DFT results

Ge3SbTe6 [P2_1/m, #11]
functional: r2SCAN+rVV10
shear modulus: 14 GPa
E-modulus: 35 GPa

Ti3O3N2 [Cmcm, #63]
functional: r2SCAN+U
shear modulus: 92 GPa
E-modulus: 239 GPa

Al3Ta4 [P6/mmm, #191]
functional: r2SCAN meta-GGA
shear modulus: 98 GPa
E-modulus: 249 GPa

Lu3CuGeSe7 [P63]
functional: r2SCAN+rVV10
shear modulus: 29 GPa
E-modulus: 76 GPa

In2Tm13 [C2/m, #12]
functional: r2SCAN+rVV10
shear modulus: 29 GPa
E-modulus: 72 GPa

AlCdSbTe [Pmm2, #25]
functional: r2SCAN meta-GGA
shear modulus: 21 GPa
E-modulus: 54 GPa

PdTbSb2 [P4/nmm, #129]
functional: r2SCAN meta-GGA
shear modulus: 31 GPa
E-modulus: 81 GPa

CsTl4Sb2 [R-3m]
functional: r2SCAN+rVV10
shear modulus: 4 GPa
E-modulus: 11 GPa

VMgLiO4 [Cmcm, #63]
functional: DFT-LDA
shear modulus: 61 GPa
E-modulus: 154 GPa

Al2MgO4 spinel
functional: r2SCAN+rVV10
shear modulus: 107 GPa
E-modulus: 272 GPa
lab value: shear modulus = 108.5 GPa (spinel, 298 K, isotropic average), Young's modulus = 238 GPa (spinel, ceramic, 298 K)

δ′-Ti2N [I41/amd]
functional: r2SCAN meta-GGA
shear modulus: 115 GPa
E-modulus: 287 GPa

Cu2MoO5 [C2/m]
functional: r2SCAN+U
shear modulus: 23 GPa
E-modulus: 62 GPa